HfTi5C6 in C2/m; r2SCAN; density 6.42 g/cm3; E_hull (compound itself excluded from the hull) 30 meV atom⁻¹; cohesion energy 7.26 eV/atom; DOS at the Fermi level 0.13 per eV per atom
HfGe15Te8Se8 in P1; r2SCAN; density 5.60 g/cm3; E_hull (compound itself excluded from the hull) 134 meV atom⁻¹; cohesion energy 3.35 eV/atom
Zr3MoN6 in Cmc21; r2SCAN; E_form -1.4 eV/atom
brannerite-type ZnV2O6 in C2/m; TASK; TASK-calculated energy separation between the lowest direct gap and the fundamental gap 0.03 eV
Ta5GeSi2 in I4/mcm; r2SCAN; bulk modulus B 225 GPa
Ba8Sr8ThTi15O48 (110) surface in Imm2; r2SCAN; surface energy σ 1.0 J/m²
MnCoB3 (131) surface in Cmcm; r2SCAN; O adsorption energy (r2SCAN) -0.877 eV
fluorite-type cobalt disilicide; PBEsol; density 5.10 g/cm3; E_hull (compound itself excluded from the hull) -93 meV atom⁻¹; DOS at the Fermi level 0.33 per eV per atom [expt.: density = 4.9 g/cm³ (cubic, 298 K)]